{"formula": "defect chalcopyrite zinc thiogallate", "case": "Li_Zn", "xc": "r2SCAN with HSE06 band edges", "remark": "further charges may be stable", "zero-phonon line (ZPL) for electron capture at q = 0 [eV]": 2.89, "relaxation energy for electron capture in charge state 0 [eV]": 0.59, "average phonon energy ⟨ħω⟩ for electron trapping at a defect of charge 0 [meV]": 27, "lower limit of the Huang-Rhys parameter for electron capture at q = 0": 21.5, "classical CC-diagram barrier to nonradiative electron trapping by a defect of charge 0 [eV]": 2.25, "free-to-bound emission peak (radiative electron capture, initial q = 0) [eV]": 2.30}
{"formula": "tungsten sulfoselenide", "sg": "P-3m1, no. 164", "case": "H_i", "xc": "HSE", "(0/+) charge transition level above the VBM [eV]": 1.08, "(0/+) charge transition level below the CBM [eV]": 0.31, "(-/0) charge transition level above the VBM [eV]": 1.28, "(-/0) charge transition level below the CBM [eV]": 0.11}
{"formula": "BaSi(PO4)2", "sg": "C2/m, no. 12", "case": "As_Si", "xc": "HSE", "remark": "further charges may be stable", "(-/+) charge transition level above the VBM [eV]": 3.62, "(-/+) charge transition level below the CBM [eV]": 3.78, "(3-/-) charge transition level above the VBM [eV]": 6.14, "(3-/-) charge transition level below the CBM [eV]": 1.26}
{"formula": "MgZn7O8", "sg": "P3m1", "case": "Mg migration by the interstitial mechanism, charge: 2, path: the easiest", "xc": "r2SCAN on a learned potential's paths", "E_mig [eV]": 1.04}
{"formula": "ZrSeS", "sg": "P6_3mc, no. 186", "xc": "r2SCAN+rVV10", "energy of exfoliation [meV/Å^2]": 17.3, "exfoliation energy per atom [meV/atom]": 70, "vacuum potential jump across the isolated layer [eV]": 0.08, "layer height h from lowest to highest nucleus [Å]": 3.01}
{"formula": "Ba4Sn3O10", "sg": "I4/mmm", "case": "self-trapped hole", "xc": "r²SCAN", "trapping energy [eV]": 0.38, "level energy relative to the VBM (E − E_VBM) [eV]": 1.21, "lattice distortion energy [eV]": 0.83, "activation energy for hopping [eV]": 0.07}
{"formula": "4H-silicon carbide", "case": "O_i-Ge_Si", "xc": "r²SCAN", "remark": "at or just beyond a band edge in HSE06", "(+/2+) charge transition level above the VBM [eV]": -0.43}
{"formula": "SrLaO2(O2)", "sg": "Cm, no. 8", "case": "(110) face, terminated by La over O, from the bulk band edges", "xc": "HSE", "E_vac − E_VBM [eV]": 3.35}
{"formula": "indium titanate", "sg": "Pnma, no. 62", "xc": "r²SCAN", "E_hull [meV/atom]": 0.0, "cohesive energy (E_coh) [eV per atom]": 5.36, "crystal density [g/cm³]": 6.23, "measured": "density 6.25 g/cm³ (measured density)"}
{"formula": "(011) B-type aluminum metaphosphate surface", "sg": "P2_1/c, no. 14", "case": "terminated by AlO3 over P", "xc": "r²SCAN", "perpendicular relaxation of the outermost oxygen atoms away from the slab's central plane [Å]": 0.07, "perpendicular relaxation of the outermost aluminum atoms away from the slab's central plane [Å]": -0.51}
{"formula": "HfPdGe", "sg": "P21/m", "case": "(001) surface, ending in HfPdGe over Pd", "xc": "r²SCAN", "work function Φ [eV]": 4.26}
{"formula": "BaCaMgSbP", "sg": "Cmc2_1, no. 36", "case": "H_i", "xc": "r2SCAN+rVV10 with HSE06 band edges", "(-/+) charge transition level above the VBM [eV]": 0.57, "(-/+) charge transition level below the CBM [eV]": 0.73}
{"formula": "TiV2N", "sg": "P4/nmm", "case": "(101) surface, ending in TiV over N", "xc": "r²SCAN", "perpendicular relaxation of the outermost vanadium atoms away from the slab's central plane [Å]": -0.09, "perpendicular relaxation of the outermost titanium atoms away from the slab's central plane [Å]": -0.22}
{"formula": "I-Cu2WS4", "sg": "I-42m", "case": "Co on Cu's site", "xc": "r2SCAN+rVV10 with HSE06 band edges", "remark": "further charges may be stable", "number of unpaired electrons per defect of charge +1": 3, "number of unpaired electrons per defect of charge 0": 2, "number of unpaired electrons per defect of charge -1": 1}
{"formula": "Hf2Si0.25Ni0.75", "sg": "I4/mcm, no. 140", "case": "disordered solid solution", "xc": "r²SCAN", "ΔE_mix [meV/atom]": 34.2, "mixing enthalpy interaction parameter [eV per shared site]": 0.547, "crystal density [g/cm³]": 12.55, "relative volume of mixing ΔV_mix/V_Vegard [%]": 0.4}
{"formula": "chalcopyrite CuBSe2", "case": "Co_Cu, in the growth regime where the defect forms most readily", "xc": "r2SCAN with HSE06 band edges", "defect formation energy ΔHD,q (q = +1, EF = EV) [eV]": 0.35, "defect formation energy ΔHD,q (q = 0, EF = EV) [eV]": 0.92, "defect formation energy ΔHD,q (q = -1, EF = EV) [eV]": 3.29, "defect formation energy ΔHD,q (q = -2, EF = EV) [eV]": 6.02}
{"formula": "m-hafnium oxide", "case": "F_i", "xc": "HSE", "remark": "F_i(+1) can rearrange into a lower defect; the host may rearrange around F_i(0); F_i can rearrange into a lower defect", "(0/+) charge transition level above the VBM [eV]": 0.52, "(0/+) charge transition level below the CBM [eV]": 5.17}
{"formula": "Cu6As4S9", "sg": "P1", "case": "Fe on As's site, site 1a at 0.87 0.29 0.37", "xc": "r2SCAN with HSE06 band edges", "remark": "further charges may be stable", "emission FWHM at 300 K for hole capture in charge state -2 [eV]": 0.24}
{"formula": "iridium", "case": "diffusion of iridium-site magnesium via iridium vacancies", "xc": "r²SCAN", "three-dimensional migration energy [eV]": 2.68, "max. ETS over solute jumps [eV]": 0.80, "diffusivity activation energy EA [eV]": 4.35, "vacancy formation energy E_f [eV]": 1.58, "binding energy of the solute-vacancy pair (positive when bound) [eV]": -0.09}
{"formula": "wurtz-kesterite Li2ZnSnSe4", "case": "V_Se, Wyckoff position 2a at (0.87, 0.35, 0.75), chemical potentials most favourable to the defect", "xc": "r2SCAN with HSE06 band edges", "remark": "further charges may be stable", "defect formation energy ΔHD,q (q = +2, EF = EV) [eV]": -0.15, "defect formation energy ΔHD,q (q = +1, EF = EV) [eV]": 0.42, "defect formation energy ΔHD,q (q = 0, EF = EV) [eV]": 1.20}
{"formula": "AgZnPS4", "sg": "Pna2_1, no. 33", "case": "V_Ag, in the growth regime where the defect forms most readily", "xc": "r2SCAN with HSE06 band edges", "remark": "further charges may be stable", "defect formation energy E^f for a mid-gap Fermi level [eV]": -0.29}
{"formula": "(11-20) La3AgSnS7 surface", "sg": "P6_3, no. 173", "case": "terminated by a half-occupied layer of Ag2Sn2S2 over 2 S", "xc": "r²SCAN", "position of filled surface states above the valence band edge [eV]": 0.43, "average surface stress (fxx + fyy)/2 (positive in tension) [N/m]": 1.2}
{"formula": "Ag2ZnSiSe4", "sg": "I-4", "case": "Al on Zn's site, in the growth that favours it most", "xc": "r2SCAN with HSE06 band edges", "defect formation energy ΔHD,q (q = +1, EF = EV) [eV]": -0.60, "defect formation energy ΔHD,q (q = 0, EF = EV) [eV]": 1.35, "defect formation energy ΔHD,q (q = -1, EF = EV) [eV]": 3.87}
{"formula": "orthorhombic distrontium silicide", "case": "Sr_i, in the growth regime where the defect forms most readily", "xc": "r2SCAN with HSE06 band edges", "defect formation energy ΔHD,q (q = +2, EF = EV) [eV]": 1.08, "defect formation energy ΔHD,q (q = +1, EF = EV) [eV]": 1.87, "defect formation energy ΔHD,q (q = 0, EF = EV) [eV]": 2.68}
{"formula": "1T-zirconium disulfide", "case": "Hf_Zr, in the growth regime where the defect forms most readily", "xc": "r2SCAN+rVV10 with HSE06 band edges", "defect formation energy ΔHD,q (q = +2, EF = EV) [eV]": 0.96, "defect formation energy ΔHD,q (q = 0, EF = EV) [eV]": -0.03}
{"formula": "(013) DySBr surface", "sg": "Pmmn, no. 59", "case": "terminated by Br over a half-occupied layer of S, Dy and Br, from the bulk band edges", "xc": "HSE", "remark": "4f levels left out", "E_vac − E_VBM [eV]": 7.46}
{"formula": "SrB2S4", "sg": "P2_1/c, no. 14", "case": "V_Sr", "xc": "r2SCAN with HSE06 band edges", "number of unpaired electrons per defect of charge +2": 0.00, "number of unpaired electrons per defect of charge 0": 0.00, "number of unpaired electrons per defect of charge -1": 1, "number of unpaired electrons per defect of charge -2": 0.00}
{"formula": "monoclinic Sr2SmSbO6", "sg": "P21/c, no. 14", "case": "Sb on the Sm site", "xc": "r2SCAN with HSE06 band edges", "remark": "further charges may be stable", "zero-phonon line (ZPL) for electron capture at q = +1 [eV]": 2.92, "relaxation energy for electron capture in charge state +1 [eV]": 0.95, "average phonon energy ⟨ħω⟩ for electron trapping at a defect of charge +1 [meV]": 64, "lower limit of the Huang-Rhys parameter for electron capture at q = +1": 14.7, "classical CC-diagram barrier to nonradiative electron trapping by a defect of charge +1 [eV]": 1.03, "free-to-bound emission peak (radiative electron capture, initial q = +1) [eV]": 1.97}
{"formula": "(FexRh1−x)2MnAl (x = 0.25)", "sg": "Fm-3m, no. 225", "case": "disordered solid solution", "xc": "r²SCAN", "enthalpy of formation [eV per atom]": -0.63}
{"formula": "Ti3Sn7O20", "sg": "Cmmm, no. 65", "case": "O_i, in the growth regime where the defect forms most readily", "xc": "r2SCAN with HSE06 band edges", "remark": "further charges may be stable", "defect formation energy E^f for a mid-gap Fermi level [eV]": 3.42}
{"formula": "ZnSc2S4 thiospinel", "case": "S_i", "xc": "r2SCAN with HSE06 band edges", "number of unpaired electrons per defect of charge +2": 0.00, "number of unpaired electrons per defect of charge +1": 1, "number of unpaired electrons per defect of charge 0": 0.00}
{"formula": "Y2Pt2In", "sg": "P4/mbm", "case": "(100) surface, ending in half a plane of In over Pt", "xc": "r²SCAN", "perpendicular relaxation of the outermost indium atoms away from the slab's central plane [Å]": -0.22}